Calculated properties

| Formula | Symmetry | Method | Compression modulus [GPa] |
|---|---|---|---|
| Sr2PtCu | #160 | PBEsol | 28 |
| InGa2P2Sb | #8 | MACE-MPA-0 (machine-learned potential) | 56 |
| SrCaNI | #164 | AM05 | 48 |
| LaNiC2 | #38 | PBEsol | 148 |